Simulation summary

| crystal | case | method | remark | ⁶⁷Zn NMR quadrupolar coupling parameter C_Q [MHz] |
|---|---|---|---|---|
| InGaZnO₄ (amorphous, quench rate = 3 K/ps) | Zn atom (bonded to 4 O; 2.91 Å from the defect) (the lower in coupling of 2 such) at an O vacancy holding one H (charge -1; as H on metal; the missing O was bonded to 2 In and 1 Zn; nearest metals Zn at 1.4 Å, Ga at 1.5 Å, In at 2.4 Å, Zn at 2.9 Å and Zn at 3.5 Å) | LAK on r²SCAN geometries | such values missed their lab check; a learned potential made the glass; metals trap two of the electrons, and in HSE06 such forms are almost never as stable as charge +1 | 28.0 |